Calculated properties

formula  case  functional  remark  isotropic ²⁷Al hyperfine coupling a [MHz]  axial ²⁷Al hyperfine coupling b (A∥ = a + 2b) [MHz]
alpha-Al<sub>2</sub>O<sub>3</sub>  C–N defect pair (C<sub>O</sub>–N<sub>O</sub>), charge +1, spin 1, about C1 symmetry, nucleus: Al with 5 O at 1.86 to 1.99 Å and 1 C at 2.02 Å, 2.02 Å from the atom with the most spin  r²SCAN on HSE06 geometries  the ground state is unsure; the isotropic part lacks core polarization  60.8  6.95